Calculated properties

bixbyite indium(III) oxide (Ia-3), Cu_In, 6-fold O-coordinated In site, mean distance 2.18 Å, total magnetic moment 3 μB for q = +1 and 2 μB for q = 0 by HSE06 (remark: the spin is unsure; from an extrapolated curve; such values missed their lab check) => relaxation energy (charge +1, from the geometry of charge 0) 0.68 eV, Huang Rhys factor (charge +1, from the geometry of charge 0) 22
monoclinic hafnia (P21/c), N_i, total magnetic moment 0 μB for q = +3 and 1 μB for q = +2 by HISS (remark: such values missed their lab check) => relaxation energy (charge +3, from the geometry of charge +2) 1.45 eV, Huang Rhys factor (charge +3, from the geometry of charge +2) 34, effective phonon energy (charge +3, along the +3/+2 configuration coordinate) 38 meV, relaxation energy (charge +2, from the geometry of charge +3) 1.54 eV, Huang Rhys factor (charge +2, from the geometry of charge +3) 37, effective phonon energy (charge +2, along the +3/+2 configuration coordinate) 37 meV